Simulation summary

According to rev-vdW-DF2, a parallel bilayer of SnSe2 on ZrSe2 in AbC CaB stacking (sites lettered from the bottom, anions in capitals, strained to a common lattice) (remark: not checked against measurements; sensitive to the choice of valence shells) has a bilayer energy minus that of the AbC AbC stacking sequence of 89.97 meV per unit cell and an interlayer distance between facing atomic planes of 3.630 angstrom.

At the r2SCAN+rVV10 level, a parallel bilayer of PtSe2 on ZrS2 with its upper layer shifted 1/6 of the cell's long diagonal from AbC CaB stacking (sites lettered from the bottom, anions in capitals, strained to a common lattice, AbC AbC is at 1/3) (remark: not checked against measurements) shows a bilayer energy minus that of the AbC AbC stacking sequence of 54.87 meV per unit cell, an interlayer distance between facing atomic planes of 3.403 angstrom and an electrostatic potential difference (vacuum above minus vacuum below) of 102.7 mV.